Calculated properties

With DFT-r2SCAN, we obtain for CdSiBi2 (I-42d) (+1% uniaxial strain along [100]) a cell length c of 12.39 Å, a density of 6.874 g/cc, an average nearest-neighbor distance ⟨d$_{NN}$⟩ of 2.753 Å, a shortest Cd nearest-neighbour distance of 2.905 Å, a longest Cd bond length in the first coordination shell of 2.905 Å and a mean transverse normal strain of -0.372 %.
With r²SCAN+D3(BJ), we obtain for TlIn$_{3}$H$_{4}$S$_{4}$ (P1, #1) (remark: doubtful) a cell length c of 10.96 Å.
With DFT-r2SCAN, we obtain for PdPbF$_{6}$ (R$\bar{3}$, #148) a cell length c of 15.17 Å, a density of 5.751 g/cc, an average nearest-neighbor distance ⟨d$_{NN}$⟩ of 1.986 Å, a shortest Pb nearest-neighbour distance of 2.461 Å and a longest Pb bond length in the first coordination shell of 2.461 Å.
Calculations on Pb$_{3}$Sn$_{2}$SeTe$_{4}$ (R$\bar{3}$m, #166) (+1.6% isotropic strain within the (11$\bar{2}$0) plane) with DFT-HSE06 yield a cell length c of 56.20 Å, a density of 7.240 g/cc, an average nearest-neighbor distance ⟨d$_{NN}$⟩ of 3.170 Å, a shortest Se nearest-neighbour distance of 3.111 Å, a longest Se bond length in the first coordination shell of 3.182 Å and a lattice strain Δd/d$_{0}$ of the (11$\bar{2}$0) planes of -1.019 %.